Simulation summary

silicon dangling bond with two Si neighbors and one O neighbor, near the interface between Si(001) and HfSiO4 (0.6 Å into the Si from interface 2, the lower (001) face of Si against HfSiO4, total charge 0, reaction: Si• + H2 → Si-H + H) was studied in RPBE (remark: one path at one site in one model; the same calculation in HSE06 missed its lab check), where its reaction energy from isolated reactants to isolated products equals 1.34 eV.
Within r2SCAN ΔSCF on r2SCAN+rVV10 geometries, an O atom (bonded to C and Hf; one of 4 alike) of intact adsorbed Hf(OEt)4 on NH2/NH-terminated β-Si3N4(0001) with 6.0 NH2 nm⁻² and 6.0 NH nm⁻² (adsorbate coverage of 0.67 per nm²) (remark: not checked against measurements) is found to have a core-level O 1s binding-energy shift (relative to O bonded to C and Hf in gaseous Hf(OEt)4, a mean over 4 such atoms) of -1.45 eV, an initial-state part of the O 1s shift (relative to O bonded to C and Hf in gaseous Hf(OEt)4, a mean over 4 such atoms) of -0.60 eV and a final-state (screening) part of the O 1s shift (relative to O bonded to C and Hf in gaseous Hf(OEt)4, a mean over 4 such atoms) of -0.85 eV.
Within rev-vdW-DF2, Ru(C6H6) adsorbed on Al/Ru-terminated RuAl(110) is found to have a net charge of the adsorbed species by Bader analysis of -0.14 e, an adsorption-induced work function change at a coverage of one adsorbate per 1.01 nm² of -1.02 eV and a highest-frequency harmonic mode of the adsorbate of 3107 cm⁻¹.
The band of the skeletal bend at N bonded to two C and Hf (mixed with the skeletal bend at Hf bonded to two N and two O; one mode per cell) at the reacting site before the step O-H* + (O)2Hf(NEtMe)2* → (O)3Hf(NEtMe)* + HNEtMe (earlier: Hf(NEtMe)4 binds at O-H and loses NEtMe as HNEtMe, then the grafted group loses NEtMe as HNEtMe to another O-H) on amorphous SiO2 with 4.1 OH per nm² (1.5 nm² cell) was studied in r2SCAN+rVV10 (remark: such values missed their lab check in r2SCAN+rVV10; one small patch, and a learned potential made the glass), where its harmonic vibrational wavenumber ν̃ equals 445 cm⁻¹ and its harmonic vibrational frequency upon H-to-D isotopic substitution equals 399 cm⁻¹.
One H2O molecule in a-Si2N2O (at one cell's bottleneck, in a ring of 6 Si, 4 N and 2 O atoms, centred 1.89 Å from the nearest atom of the undisturbed glass, closest contact H to O 1.29 Å) was studied in rev-vdW-DF2 on r2SCAN+rVV10 geometries (remark: not checked against measurements; a learned potential made the glass; for the intact gas, which may also react with the glass), where its energy barrier for permeation from the gas phase to the highest saddle point on the most favourable path through the glass equals 2.76 eV and its migration energy E_m (deepest site to the peak of the lowest-barrier path across the glass) equals 3.39 eV.
Within ωB97M-V/SMD//B3LYP-D4, the aqueous cleavage of the Si-Si bond of SiHF2-SiH3 (a cluster model of silicon) by OH⁻ with N(CH3)4⁺ (3 further explicit waters, etchant at 1 mol/L, its parts already together, associative path) (remark: this method missed its lab check; no saddle was found, so a constrained structure stands in for it) is found to have an electronic energy change from the separated reactants to the first transition state (forming the Si-O bond) of -24.8 kJ/mol.
Within RPBE//r2SCAN+rVV10, hydroxylated tetragonal SrTiO3(001) (SrO termination, reconstructed) with Sr-Sr bridging OH and lattice OH, after replacing 0.8 OH per nm² with Br (periodic surface cell, 1.21 nm² in area) is found to have a vacuum-level shift ΔE_vac from the unmodified surface, with the slab-interior potential as reference of 0.82 eV.
An O atom (bonded to 2 Ga and 2 Zn; to 2 Ga and 1 Zn without the defect; 3.07 Å from the defect) at an O vacancy holding one H (charge +1; as H on metal; the missing O was bonded to 2 Ga and 1 Zn; nearest metals Ga at 1.8 Å, Zn at 2.0 Å, Ga at 2.8 Å, Zn at 3.3 Å and Ga at 3.5 Å) in amorphous In-Ga-Zn oxide (In:Ga:Zn = 1:3:2) was studied in r2SCAN meta-GGA (remark: not checked against measurements; a learned potential made the glass; includes a lasting rearrangement of the glass; without the cell's charged background, about 0.2 eV higher per unit of positive charge; with the core hole its sign may differ), where its initial-state O 1s core-level binding energy shift relative to the O average in the defect-free film equals 0.07 eV and its initial-state ΔBE(O 1s) vs. the same atom without the defect equals 0.32 eV.
gaseous Ru(PH3) (name: (phosphine)ruthenium) was studied in G0W0@ωB97X-D3(BJ)//ωB97X-D3(BJ) (remark: not checked against measurements; a species has a lower, rearranged form), where its IE of occupied level 7, numbered from the top with degenerate levels merged equals 11.6 eV, its IE of occupied level 8, numbered from the top with degenerate levels merged equals 13.5 eV, its IE of occupied level 9, numbered from the top with degenerate levels merged equals 13.5 eV and its IE of occupied level 10, numbered from the top with degenerate levels merged equals 20.6 eV.
the reaction chd* → cyclo[CH2CHCHCHCHCH]* + H* on Mo(110) precovered with 2.3 (EtCp) per nm² (1.75 nm² cell, chd: 1,3-cyclohexadiene) was studied in harmonic transition-state theory on r2SCAN+rVV10//rev-vdW-DF2 (remark: the same calculation in rev-vdW-DF2 missed its lab check on clean surfaces' barriers; may be too fast, as any rise to the separated fragments isn't counted), where its lg(k_fwd/s⁻¹) at 200 °C equals 11.8, its lg(k_fwd/s⁻¹) at 300 °C equals 12.1 and its lg(k_fwd/s⁻¹) at 400 °C equals 12.3.
An O atom (bonded to 2 In and 2 Ga; 3.67 Å from the defect) at interstitial H (charge -1; as H on metal; nearest metals In at 1.8 Å, In at 2.1 Å, In at 2.3 Å, In at 2.8 Å and In at 3.5 Å) in amorphous InGaO_x (In/Ga = 3/1) was studied in LAK on r2SCAN geometries (remark: such values missed their lab check; a learned potential made the glass; usually not the lowest form at this charge), where its nuclear quadrupole coupling constant C_Q of ¹⁷O equals 2.81 MHz.
Within r2SCAN with semicore states, a Zn atom (bonded to 4 O at 1.90 to 2.16 Å) in amorphous In-Zn oxide (In:Zn = 1:5) (defect-free, quenched sample 3) (remark: such values missed their lab check; a learned potential made the glass) is found to have a ⁶⁷Zn quadrupolar coupling constant C_Q of 26.4 MHz.